Calculated properties

LiTaO₃ (No. 161) (LiNbO₃ structure, sheared on the (011̄2) plane in the [011̄1̄] direction, all other stresses zero) was studied in r2SCAN meta-GGA, where its stiffness of the softest long-wavelength acoustic wave (at 14% shear strain) equals 51.5 GPa.